[r2SCAN meta-GGA] CuNi₃O₆ in R3: bulk elastic modulus = 226 GPa
[strained cells' levels (r²SCAN, without spin-orbit coupling)] Pb₂P₂Se₆ in P2₁/c, temperature: 900, bands: hse06, carriers: electrons, doping: 19: electron DP constant = 0.5 eV